DFT results

r2SCAN meta-GGA gives MgAg3Au2 [R32] a bulk modulus B$_0$ of 109 GPa.